Simulation summary

Ni8GaGe2 [Immm]
functional: DFT (r2SCAN)
ΔH<sub>f</sub>: -0.22 eV per atom